- In4P2AsSb (No. 121): GFN1-xTB (tight binding) elastic stiffness coefficient c11 74.73 GPa, elastic stiffness coefficient c12 52.61 GPa, elastic stiffness coefficient c13 51.53 GPa, elastic stiffness coefficient c33 72.75 GPa, elastic stiffness coefficient c44 0.01 GPa
- FeOsRhGe (F-43m): SevenNet-0 (machine-learned potential) elastic stiffness coefficient c11 223.8 GPa, elastic stiffness coefficient c12 222.1 GPa, elastic stiffness coefficient c44 -2025 GPa
- BaMgO2 (No. 129): rigid-ion Morse (force field) (remark: doubtful: the cell is unstable against strain in DFT) elastic stiffness coefficient c11 119.2 GPa, elastic stiffness coefficient c12 133.8 GPa, elastic stiffness coefficient c13 30.09 GPa, elastic stiffness coefficient c33 163.4 GPa, elastic stiffness coefficient c44 25.26 GPa
- NbBiO5 (P4/n): DFT-PBEsol (remark: doubtful: the cell is unstable against strain in DFT) elastic stiffness coefficient c11 38.74 GPa, elastic stiffness coefficient c12 63.79 GPa, elastic stiffness coefficient c13 46.06 GPa, elastic stiffness coefficient c33 157.3 GPa, elastic stiffness coefficient c44 -11.67 GPa
- CdTl2Cl2 (No. 139): PET-MAD-S 1.6 (machine-learned potential) (remark: doubtful: the cell is unstable against strain in DFT) elastic stiffness coefficient c11 9.55 GPa, elastic stiffness coefficient c12 15.23 GPa, elastic stiffness coefficient c13 8.26 GPa, elastic stiffness coefficient c33 13.52 GPa, elastic stiffness coefficient c44 -0.90 GPa
- SrMg2As2 (No. 139): PET-MAD-S 1.6 (machine-learned potential) elastic stiffness coefficient c11 109.3 GPa, elastic stiffness coefficient c12 13.49 GPa, elastic stiffness coefficient c13 17.77 GPa, elastic stiffness coefficient c33 87.80 GPa, elastic stiffness coefficient c44 -1.47 GPa
- Pb2CrO4 (No. 139): DFT-PBEsol (remark: doubtful: the cell is unstable against strain in DFT) elastic stiffness coefficient c11 191.2 GPa, elastic stiffness coefficient c12 153.1 GPa, elastic stiffness coefficient c13 90.99 GPa, elastic stiffness coefficient c33 187.3 GPa, elastic stiffness coefficient c44 -49.64 GPa
- Nb7Mo (No. 123): PET-OMat-S (machine-learned potential) elastic stiffness coefficient c11 194.2 GPa, elastic stiffness coefficient c12 195.8 GPa, elastic stiffness coefficient c13 149.3 GPa, elastic stiffness coefficient c33 237.0 GPa, elastic stiffness coefficient c44 -0.59 GPa